Simulation summary

CuSbO3F [P-1], T/K = 300 by r2SCAN → frequency below which heat is carried (50%) 59 cm-1, frequency below which heat is carried (90%) 188 cm-1
Sr6Cr9O2S22 [R-3], T/K = 300 by r2SCAN → frequency below which heat is carried (50%) 36 cm-1, frequency below which heat is carried (90%) 114 cm-1
vacancy-ordered double perovskite Cs2TeBr6 [Fm-3m], at 300 K by r2SCAN+rVV10 → frequency below which heat is carried (50%) 30 cm-1, frequency below which heat is carried (90%) 200 cm-1
BiF3 [Pnma], at 300 K by r2SCAN → frequency below which heat is carried (50%) 46 cm-1, frequency below which heat is carried (90%) 199 cm-1
gold(I) fluoride (AuF) [P2_1/m], T/K = 300 by r2SCAN+rVV10 → frequency below which heat is carried (50%) 63 cm-1, frequency below which heat is carried (90%) 145 cm-1
KLi3B4O8 [R-3], T/K = 300 by r2SCAN → frequency below which heat is carried (50%) 57 cm-1, frequency below which heat is carried (90%) 122 cm-1
Sr3Ga2Sb4 [C2/c], at 300 K by r2SCAN+rVV10 → frequency below which heat is carried (50%) 32 cm-1, frequency below which heat is carried (90%) 93 cm-1
Cu3PSe3S [Cm], at 300 K by r2SCAN → frequency below which heat is carried (50%) 30 cm-1, frequency below which heat is carried (90%) 60 cm-1
Ge2SbSe3 [P2_1/m], T/K = 600 by r2SCAN+rVV10 → frequency below which heat is carried (50%) 34 cm-1, frequency below which heat is carried (90%) 89 cm-1
Ag2ZnSnTe3S [Cm], T/K = 300 by r2SCAN+rVV10 → frequency below which heat is carried (50%) 23 cm-1, frequency below which heat is carried (90%) 70 cm-1
Sr3CdPtO6 [R-3c], T/K = 600 by r2SCAN → frequency below which heat is carried (50%) 63 cm-1, frequency below which heat is carried (90%) 180 cm-1
Ba2SrTeO6 [C2/m], at 300 K by r2SCAN → frequency below which heat is carried (50%) 105 cm-1, frequency below which heat is carried (90%) 414 cm-1